compound	symmetry	functional	plasma frequency [eV]	root-mean-square Fermi velocity [×10⁵ m/s]	interconnect figure of merit ρλ [×10⁻¹⁶ Ω m²]	ħω_p,min [eV]	ω<sub>p</sub>,max [eV]	ρλ product along the best axis [×10⁻¹⁶ Ω m²]
Sr2PtAl3	P63/mmc	DFT (r2SCAN)	3.04	5.08	28.4	2.32	3.34	23.8